amorphous InGaZnO<sub>4</sub> with 6.9 OH per 100 Å² of surface, reaction O-H* + Ru(EtCp)2 → O-Ru(EtCp)* + EtCpH (Ru(EtCp)2 = bis(ethylcyclopentadienyl)ruthenium) at a full inhibitor layer of (dimethylamino)trimethylsilane (bound by SiMe3(NMe2) + H* → SiC3H9* + C2H7N; 3.4 per nm²), 1.16 nm² of surface per supercell | HSE06-D3(BJ)//r2SCAN+rVV10 (remark: not checked against measurements; from a constrained structure, not a true saddle; one patch of a glass that a learned potential made; the slab has a lower form) | saddle-point energy relative to the isolated reactants 4.65 eV | E<sub>TS</sub>(inhibited) − E<sub>TS</sub>(uninhibited), each at its best site 3.93 eV
hydroxylated m-ZrO<sub>2</sub>(-111) with 4.5 × 10¹⁴ bridging OH/cm², reaction O-H* + Ru(EtCp)2 → O-Ru(EtCp)* + EtCpH (Ru(EtCp)2 = bis(ethylcyclopentadienyl)ruthenium) at a full inhibitor layer of butanethiol (bound by BuSH + OH* → C4H9S* + H2O; 3.0 per nm²), less one molecule per cell,, 1.33 nm² of surface per supercell | ωB97M-V//r2SCAN+rVV10 (remark: not checked against measurements; from a constrained structure, not a true saddle) | saddle-point energy relative to the isolated reactants 1.61 eV | barrier height measured from the adsorbed state 2.86 eV | E<sub>TS</sub>(inhibited) − E<sub>TS</sub>(uninhibited), each at its best site 0.60 eV
a-Si<sub>3</sub>N<sub>4</sub> with 4.3 NH<sub>2</sub>/nm² and 4.3 NH/nm², reaction N-H* + TiCl4 → N-TiCl3* + HCl at a full inhibitor layer of acetic acid (bound by AcOH + NH2* → C2H3O2* + NH3; 4.3 per nm²), 1.16 nm² of surface per supercell | r2SCAN+rVV10 (remark: not checked against measurements; its edge-sharing tetrahedra may be unusually reactive; one patch of a glass that a learned potential made; the slab has a lower form) | saddle-point energy relative to the isolated reactants 0.24 eV | barrier height measured from the adsorbed state 1.33 eV | energy of the adsorbed products relative to the separated reactants -0.14 eV | overall reaction energy, separated reactants to separated products 0.04 eV
SiOCH, modeled as methylated amorphous SiO<sub>2</sub> with 2.8 Si-CH<sub>3</sub> and 1.4 OH per nm², reaction O-H* + Ru(tmm)(CO)3 → O-Ru(CO)3(tmm·H)* (Ru(tmm)(CO)3 = tricarbonyl(trimethylenemethane)ruthenium) at a full inhibitor layer of butylphosphonic acid (bound by BuPO3H2 + OH* → PC4H10O3* + H2O; 0.7 per nm²), 1.45 nm² of surface per supercell | optB88-vdW//r2SCAN+rVV10 (remark: not checked against measurements; one patch of a glass that a learned potential made; the slab may have a lower form) | saddle-point energy relative to the isolated reactants 0.65 eV | barrier height measured from the adsorbed state 1.42 eV | E<sub>TS</sub>(inhibited) − E<sub>TS</sub>(uninhibited), each at its best site 0.42 eV | energy of the adsorbed products relative to the separated reactants -0.38 eV
clean W(110), reaction HfI4 → HfI3* + I* at a full inhibitor layer of butylphosphonic acid (bound by BuPO3H2 → PC4H10O3* + ½ H2; 5.4 per nm²), 1.48 nm² of surface per supercell | optB88-vdW//r2SCAN+rVV10 (remark: not checked against measurements; from a constrained structure, not a true saddle) | saddle-point energy relative to the isolated reactants 7.88 eV | barrier height measured from the adsorbed state 8.66 eV | E<sub>TS</sub>(inhibited) − E<sub>TS</sub>(uninhibited), each at its best site 12.35 eV
amorphous As2Se3, reaction As-As + H2O → As-OH + H-As of one molecule with one As-As bond, at one 2.55 Å bond picked as typical, with the attacked As bonded to 2 Se and 1 As, and the leaving As to 2 Se and 1 As at angles of 101° and 103° to the bond | r2SCAN on r2SCAN+rVV10 geometries (remark: barely checked against measurements; a learned potential made the glass; probably about 0.2 eV too low, to judge by coupled cluster on molecules; the attacked bond doesn't fully break) | reaction barrier measured from the free molecule and the empty glass 2.07 eV | ΔE‡ relative to the molecule's lowest minimum beside the bond 2.55 eV
amorphous HfO<sub>2</sub> with 6.7 OH per 100 Å² of surface, reaction [C5H7O2]* + HfCp2Me2 → Me* + [C5H7O2]Hf(C5H5)2Me* (HfCp2Me2 = bis(cyclopentadienyl)dimethylhafnium) at a full inhibitor layer of acetylacetone (enol) (bound by Hacac + OH* → C5H7O2* + H2O; 3.3 per nm²), less one molecule per cell,, 1.19 nm² of surface per supercell | optB88-vdW//r2SCAN+rVV10 (remark: not checked against measurements; an unconfirmed saddle; one patch of a glass that a learned potential made) | saddle-point energy relative to the isolated reactants 0.62 eV | barrier height measured from the adsorbed state 1.42 eV
bare Ru(0001), reaction MoO2Cl2 → MoO2Cl* + Cl* at a full inhibitor layer of ethanol (bound by EtOH → C2H5O* + ½ H2; 5.7 per nm²), 1.57 nm² cell | r2SCAN+rVV10 (remark: not checked against measurements; the inhibitors move aside, over an unknown barrier; the top may be a constrained point on the way into the layer) | saddle-point energy relative to the isolated reactants -0.14 eV
TiO<sub>2</sub> in the amorphous state, reaction Ti-O + NH3 → Ti-NH2 + H-O of one molecule with one Ti-O bond, for one representative 2.02 Å Ti–O bond, attacked Ti coordinated by 6 O, leaving O by 3 Ti, at 109° and 129° to the breaking bond | r2SCAN on r2SCAN+rVV10 geometries (remark: barely checked against measurements; a learned potential made the glass; other bonds change too; probably about 0.2 eV too low, to judge by coupled cluster on molecules; the search is unsure in glasses with a metal; the attacked bond doesn't fully break) | reaction barrier measured from the free molecule and the empty glass 2.74 eV | ΔE‡ relative to the molecule's lowest minimum beside the bond 0.93 eV
amorphous Al2O3 with 7.2 OH per nm², reaction MoOF4 → MoOF3* + F* at a full inhibitor layer of bis(dimethylamino)dimethylsilane (bound by SiMe2(NMe2)2 + H* → SiC4H12N* + C2H7N; 1.8 per nm²), 1.11 nm² cell | rev-vdW-DF2//r2SCAN+rVV10 (remark: not checked against measurements; one patch of a glass that a learned potential made; the slab has a lower form; the top may be a constrained point on the way into the layer) | saddle-point energy relative to the isolated reactants -0.09 eV | E<sub>TS</sub>(inhibited) − E<sub>TS</sub>(uninhibited), each at its best site 0.34 eV
bare TiN(100), reaction Ru(PhEt)(Et-chd) → Ru(PhEt)* + Et-chd* (Ru(PhEt)(Et-chd) = (1-ethyl-1,4-cyclohexadiene)(ethylbenzene)ruthenium) at a full inhibitor layer of acetic acid (bound by AcOH → C2H3O2* + ½ H2; 5.6 per nm²), 1.78 nm² cell | optB88-vdW//r2SCAN+rVV10 (remark: not checked against measurements; a structure isn't fully relaxed; from a constrained structure, not a true saddle) | saddle-point energy relative to the isolated reactants 4.05 eV | E<sub>TS</sub>(inhibited) − E<sub>TS</sub>(uninhibited), each at its best site 4.07 eV
Si<sub>36</sub>O<sub>75</sub>H<sub>6</sub> model of amorphous SiO<sub>2</sub> with a 1:6 OH-to-Si ratio, reaction Si-OH + H2 → Si-H + H2O of one molecule with one Si-OH bond, local environment of one typical 1.62 Å bond: 4 O around the attacked Si, 1 H and 1 Si on the leaving O, whose remaining bond makes 124° with that bond | r2SCAN on r2SCAN+rVV10 geometries (remark: barely checked against measurements; the glass is a bond-switching model; probably about 0.2 eV too low, to judge by coupled cluster on molecules) | reaction barrier measured from the free molecule and the empty glass 2.37 eV | ΔE‡ relative to the molecule's lowest minimum beside the bond 2.25 eV